Within PET-OMat-S (machine-learned potential), Zn2PdMo in #123 is found to have an elastic constant C44 of 88.46 GPa, a Poisson's ratio (Hill average) of 0.335, a longitudinal speed of sound in a polycrystal of 4.880 km/s, a transverse speed of sound in a polycrystal of 2.432 km/s and an elastic Debye temperature of 332.0 K.
Ta2MoN3 in P-62c was studied in PET-OMat-S (machine-learned potential), where its elastic constant C44 equals 163.7 GPa, its Poisson's ratio (Hill average) equals 0.294, its longitudinal speed of sound in a polycrystal equals 6.395 km/s, its transverse speed of sound in a polycrystal equals 3.454 km/s and its elastic Debye temperature equals 511.1 K.